{"compound": "YInO3", "space_group": "P63cm", "system": "temperature: 300, carriers: electrons, doping: 19", "method": "r2SCAN", "mobility of electrons at 300 K by AMSET along the second-best axis [cm²/(V s)]": 109, "share of polar phonons in the pure crystal's scattering of electrons at 300 K [%]": 99, "rate at which polar phonons scatter electrons in the pure crystal at 300 K [per ps]": 39.6, "mobility with 10¹⁹ electrons per cm³ at 300 K by AMSET [cm²/(V s)]": 93, "conductivity with 10¹⁹ electrons per cm³ at 300 K by AMSET [S/cm]": 149, "peak power factor with electrons at 300 K by AMSET along the best axis [μW/(cm K²)]": 3.7}
{"compound": "rutile iron difluoride", "method": "HSE06", "net moment [μB/atom]": 0.00, "experimental value": "FeF2 (amorphous): saturation moment per atom 1.3 μB (film, approximate; saturated at high field, below 21 K, magnetization)"}
{"compound": "zinc telluride", "space_group": "F-43m", "method": "r2SCAN", "computed band gap [eV]": 1.79, "experimental value": "band gap 2.26 eV (cubic, 300 K)"}
{"compound": "PdTeSe", "space_group": "P-3m1", "method": "rev-vdW-DF2", "net moment [μB/atom]": 0.00}
{"compound": "rock-salt YTe", "space_group": "Fm-3m", "system": "wavelength: 800, thickness: 10", "method": "PBEsol, for the best-conducting or the mean polarisation", "remark": "above a zero of ε1 at 2.12 eV that is too damped to count", "energy of the lowest plasmon for the best-conducting or the mean polarisation [eV]": 13.14}
{"compound": "tetragonal spinel ferrous chromite", "method": "r2SCAN+U", "bulk modulus [GPa]": 193, "experimental value": "FeCr2O4 (phase not stated): bulk modulus 203.3 GPa (293 K, cubic, from single-crystal elastic constants)"}
{"compound": "Y3Au4Ga7", "space_group": "Immm", "system": "(123)-oriented surface", "method": "r2SCAN", "work function [eV]": 4.02}
{"compound": "CaAl2Ge2O8", "space_group": "P-1", "method": "r2SCAN+rVV10", "largest acousto-optic figure of merit for longitudinal sound [10⁻¹⁵ s³/kg]": 1.21, "largest Brillouin figure n⁷p²/ρv [10⁻⁹ m² s/kg]": 54.8, "change of the mean refractive index with pressure [10⁻³ per GPa]": 3.30, "largest stress-optic coefficient [per TPa]": 6.72}